Computed values

cubic MgZrNi₂ intermetallic (Fm-3m, No. 225) by PBEsol -> average volume per atom 15 Å^3/atom
Ba2Al (C2/m), (010) surface, 4.5 Å film by r2SCAN -> near-Fermi-level density of states (DOS, window half-width ≈ 0.2 eV) 1.641 states/eV per atom
titanium monofluoride, Br(F) in a sheet, on 1 of 18 sublattice sites by MVS -> near-Fermi-level density of states (DOS, window half-width ≈ 0.4 eV) 0.420 states/eV per atom
rhombohedral SnGe (tin germanide) (R-3m, No. 166), Si(Sn) (next to 4 Ge), on 1 of 16 sublattice sites by rev-vdW-DF2 -> substitutional energy 0.3 eV